Y3InAs4 [Pm-3m] by r²SCAN → net spin moment 0.0 μB/atom
monoclinic CdFe15TiGe7O32 [Cm] by HSE (remark: the magnetic order is undecided) → net spin moment 0.1 μB/atom
tetragonal BaHf12Se8 [P4/mmm] by r²SCAN → net spin moment 0.0 μB/atom
monoclinic RbSiF5 [Cm] by r2SCAN+rVV10 → net spin moment 0.0 μB/atom
monoclinic Ge3I4Br2 [C2/m] by r2SCAN+D4 → net spin moment 0.0 μB/atom
tetragonal MgInGaTe4 [I-4] by r2SCAN+rVV10 → net spin moment 0.0 μB/atom
tetragonal MgWSiN4 [I-4] by r²SCAN → net spin moment 0.0 μB/atom
trigonal TiInB [P-3m1] by r²SCAN → net spin moment 0.0 μB/atom
rhombohedral TbH2Cl [R-3m] by HSE06+D3 (remark: 4f moments left out) → net spin moment 0.0 μB/atom
monoclinic Y3O3(O2)2 [Cm] by r2SCAN+rVV10 (remark: the magnetic order is undecided) → net spin moment 0.1 μB/atom
V3Mo2O12 [Pbcn] by r²SCAN → net spin moment 0.2 μB/atom
orthorhombic CaIrIn4 [Pmma] by r²SCAN → net spin moment 0.0 μB/atom
monoclinic LiSr3AlAs2Se2 [P2/m] by r2SCAN+rVV10 → net spin moment 0.0 μB/atom
CoTa2F12·2H2O [P1] by r2SCAN+rVV10 → net spin moment 0.0 μB/atom
tetragonal LiCu4Mg9BeGa5Te20 [I-4] by r2SCAN+rVV10 → net spin moment 0.0 μB/atom
Fe9Sn7 [R-3m] by r²SCAN → net spin moment 1.4 μB/atom
tetragonal Ta3Au [P4mm] by r²SCAN → net spin moment 0.0 μB/atom
triclinic TlBi4V5W4O32 [P1] by r2SCAN+rVV10 → net spin moment 0.0 μB/atom
PbSnCl2F4 [Cm] by r2SCAN+rVV10 → net spin moment 0.0 μB/atom
NiAs-type PtSb by r2SCAN-L → net spin moment 0.0 μB/atom
triclinic Tl4Al2SiTe2S5 [P-1] by r²SCAN → net spin moment 0.0 μB/atom
cubic Cu6GeMoS8 [F-43m] by r²SCAN → net spin moment 0.0 μB/atom
L12 TiCo3 by GGA-PBEsol (remark: the magnetic order is undecided) → net spin moment 0.2 μB/atom
hexagonal Mg4Zr5 [P6_3mc] by r²SCAN → net spin moment 0.0 μB/atom
triclinic Mg15Sn16GeBP31 [P1] by r2SCANh → net spin moment 0.0 μB/atom
orthorhombic LaPd2 [Cmcm] by r²SCAN → net spin moment 0.0 μB/atom
Sb2SiO5 [P21] by r²SCAN → net spin moment 0.0 μB/atom
monoclinic Hf2TiSnO8 [P2] by r²SCAN → net spin moment 0.0 μB/atom
monoclinic YBi22CuAl8O48 [Pm] by r2SCANh → net spin moment 0.0 μB/atom
orthorhombic chromium niobate [Cmmm] by r2SCAN+U → net spin moment 0.0 μB/atom
trigonal Sc6Hf2CrC8 [P-31m] by r²SCAN → net spin moment 0.0 μB/atom
trigonal Zr8C7Sb2 [P-3m1] by GGA-PBEsol → net spin moment 0.0 μB/atom